First-principles data

Within ωB97M-V//r2SCAN+rVV10, the reaction O-[C4H12NSi]* + HfCl4 → O-HfCl3* + [C4H12NSi]Cl at a full inhibitor layer of bis(dimethylamino)dimethylsilane (bound by SiMe2(NMe2)2 + H* → SiC4H12N* + C2H7N; 0.7 per nm²) on methylated a-SiO₂ slab modeling SiOCH, bearing 2.8 Si-CH₃ groups and 1.4 OH groups per nm² (slab cell with a surface area of 1.45 nm²) (remark: not checked against measurements; one patch of a glass that a learned potential made; the slab may have a lower form) is found to have a transition-state energy referenced to the reactants at infinite separation of 1.18 eV, a ΔE‡ (from the adsorbed state) of 1.72 eV, a reaction energy to the adsorbed products, relative to the separated reactants of -0.72 eV and an E(separated products) − E(separated reactants) of 0.16 eV.